When Ge (germanium) (Fd-3m, no. 227) ((111)[11-2] shear loading, all other σij = 0) is calculated with r2SCAN meta-GGA, the shortest Ge–Ge bond length at peak stress among bonds present in the unstrained crystal is 2.45 Å and the d_max(Ge–Ge) at peak stress over the neighbour pairs of the undeformed lattice is 2.53 Å.